First-principles data

Task: estimate the r2SCAN meta-GGA result for AsCr₂Na₂Se₆ [C2/m].
Answer: on-site magnetic moment m_Cr 2.82 Bohr magnetons

Q: What does r2SCAN+rVV10 give for Cl₈Si₃ [F4̄3c]?
A: The average Bader volume per Si atom is 9.6 Å3 and the average Bader volume per Cl atom is 33.9 Å3.

When Cl2H6N2 (Pa-3) is measured, the density is 1.4 g/cm³ (solid).
Task: estimate the r2SCAN+rVV10 result for Cl₂H₆N₂ [Pa3̄].
Answer: E_hull 116 meV/atom, cohesive energy 3.16 eV/atom and theoretical density 1.46 g/cc

Q: What does r2SCAN+rVV10 give for ClPuTe [P2₁/m]?
A: The n-type DOS effective mass is 19 mₑ, the NC (300 K) is 2.1e+21 cm⁻³, the CB1–CB2 separation within the CBM spin channel is 0.01 eV, the hole effective mass mh* is 1.7 mₑ, the density of states effective mass of holes is 2.7 mₑ and the valence band effective density of states Nv at room temperature is 1.1e+20 cm⁻³.